Computed values

- SrNi2Sn2 [P4/nmm]: DFT (r2SCAN) Fermi-level DOS including spin-orbit effects 0.57 per eV per atom
- Pt7Si2Ti [I4/mmm]: DFT (r2SCAN) Fermi-level DOS including spin-orbit effects 0.28 per eV per atom, spin-orbit-corrected cohesive energy E_coh 5.81 eV per atom
- MgPtAu2 [I-4m2]: DFT (r2SCAN) Fermi-level DOS including spin-orbit effects 0.24 per eV per atom
- Pt3Ag2Au [P-3m1]: DFT (r2SCAN) Fermi-level DOS including spin-orbit effects 0.43 per eV per atom